Computed values

Crystal  Symmetry  Case  Theory  Average κL at room temperature [W/m-K]  κL perpendicular to c at room temperature [W/m-K]  Isotropic average of the lattice thermal conductivity tensor at room temperature in the absence of isotopic disorder [W/m-K]
ordered Mg₀.₈Zn₀.₂O  I4/mmm  at 6 GPa  r2SCAN  29.52  33.39  31.39